Computed values

Ta3MoAsP3 [Amm2], neutral As interstitial, 24-atom cell, from the pure elements; GGA-PBEsol; E$_{form}$ 6.64 eV
Zr$_2$In [P6$_3$/mmc], neutral missing In atom, 36-atom cell, Zr-rich growth conditions; N12 (remark: doubtful: it includes the strain energy of another functional's geometry); E$_{form}$ 2.13 eV
Mg3Cd2HgTe6 [P3m1], neutral Hg vacancy, 48-atom cell, from the pure elements; r2SCAN+SOC (remark: doubtful: it includes the strain energy of another functional's geometry); E$_{form}$ 1.88 eV
Sn$_2$Si$_4$C$_5$Ge [P2], neutral missing C atom (site 2 of 3), 48-atom supercell, referenced to the pure elements; HSE (remark: doubtful: it includes the strain energy of another functional's geometry); E$_{form}$ 1.43 eV